Calculated properties

When gaseous SnMe3(NEt2) (name: (diethylamido)trimethyltin) is calculated with B2GP-PLYP-D3(BJ)//ωB97X-D3(BJ) (remark: not checked against measurements; the ion is at best metastable), the adiabatic EA is -0.51 eV and the anion vertical detachment energy is 0.91 eV.
When the exchange of a host Pt atom with a neighboring Pt vacancy in Pt2Si (I4/mmm, tetragonal) (jump vector (0, 0, -0.5) in fractional coordinates, jump length 2.98 Å) is calculated with DFT-r2SCAN (remark: not checked against measurements; the jump passes through an intermediate minimum), the migration energy E_m is 1.80 eV.